Simulation summary

Calculations on YPt2Sn [P63/mmc] with DFT-PBEsol yield a modulus of elasticity in shear of 55 GPa and an E-modulus of 146 GPa.